First-principles data

* Cr3Rh5 in Amm2, No. 38: DFT (r2SCAN) largest local moment 2.80 Bohr magnetons, Js 0.19 T, absolute value of the spin polarization at EF 10 %, energetic preference for ferromagnetism over the lowest-lying alternative ordering -261 meV per magnetic atom
* YCrSbO6 in P-31c: r2SCAN+U largest local moment 1.74 Bohr magnetons, Js 0.21 T, energetic preference for ferromagnetism over the lowest-lying alternative ordering 1 meV per magnetic atom
* CsIr2O6 in Fd-3m, No. 227: DFT (PBEsol) largest local moment 0.11 Bohr magnetons, Js 0.06 T, absolute value of the spin polarization at EF 6 %
* FeGe2O7Pr in P2_1/c, No. 14: r2SCAN+U (remark: 4f moments left out) largest local moment 3.91 Bohr magnetons, Js 0.00 T, energetic preference for ferromagnetism over the lowest-lying alternative ordering -5 meV per magnetic atom
* Pd2Rh in I4/mmm, No. 139: DFT (r2SCAN) largest local moment 1.32 Bohr magnetons, Js 0.59 T, absolute value of the spin polarization at EF 56 %, energetic preference for ferromagnetism over the lowest-lying alternative ordering 50 meV per magnetic atom
* In7O32PdV8 in P-1, No. 2: hybrid DFT (HSE06) (remark: the magnetic order is undecided) largest local moment 0.58 Bohr magnetons, Js 0.02 T
* AuCu3-type Al3U: DFT (r2SCAN) largest local moment 2.31 Bohr magnetons, Js 0.00 T, absolute value of the spin polarization at EF 0.00 %, energetic preference for ferromagnetism over the lowest-lying alternative ordering -150 meV per magnetic atom
* GeScV in I4/mmm, No. 139: r2SCAN+rVV10 largest local moment 1.76 Bohr magnetons, Js 0.00 T, absolute value of the spin polarization at EF 0.00 %, energetic preference for ferromagnetism over the lowest-lying alternative ordering -142 meV per magnetic atom
* AlCr4Se8 in F-43m, No. 216: DFT (r2SCAN) largest local moment 2.85 Bohr magnetons, Js 0.45 T, absolute value of the spin polarization at EF 100 %, energetic preference for ferromagnetism over the lowest-lying alternative ordering 15 meV per magnetic atom
* Ge2PdTb2 in C2/m, No. 12: DFT (r2SCAN) (remark: 4f moments left out) largest local moment 0.14 Bohr magnetons, Js 0.06 T, absolute value of the spin polarization at EF 45 %
* La2Mo2O7 in Pnnm: r2SCAN+U largest local moment 0.85 Bohr magnetons, Js 0.00 T, energetic preference for ferromagnetism over the lowest-lying alternative ordering -181 meV per magnetic atom
* Bi12NiO28Ta3 in P1, No. 1: HSEsol (remark: the magnetic order is undecided) largest local moment 0.27 Bohr magnetons, Js 0.02 T